We ran DFT (PBEsol) on Mg$_{2}$GaN in R$\bar{3}$m and found that its D(E) averaged from about 0.2 eV below to about 0.2 eV above E$_{F}$ is 0.274 states/eV per atom, its average electron speed at the Fermi level is 5.932 10⁵ m/s, its G$_{VRH}$ is 34.00 GPa, its Hill-averaged Young's modulus is 87.02 GPa, its single-crystal elastic constant C11 is 168.2 GPa and its single-crystal elastic constant C12 is 46.74 GPa.